[optPBE-vdW] LiTiRhSn (F-43m, cubic): Voigt–Reuss–Hill shear modulus = 57.23 GPa, modulus of elasticity (Hill average) = 148.9 GPa, elastic tensor component C11 = 171.1 GPa, elastic tensor component C12 = 101.7 GPa, elastic tensor component C44 = 79.99 GPa
[TASK] antifluorite K2ReCl6 (Fm-3m), -1.5% uniaxial strain along [001] (remark: not the ground state): maximum spin magnetic moment on a single atom = 2.466 μB [measured: unstrained K2ReCl6 (Fm-3m): ordered moment = 2.6 μB (for Re, 4.2 K)]
[r²SCAN] PbZnSSe (P6_3mc, hexagonal): average electron effective mass = 0.99 m₀
[rVV10] C4H20Cl6Ir2O6 (P-1, triclinic), biaxially strained by +0.8% in the (001) plane (remark: doubtful): average electron effective mass = 3.44 m₀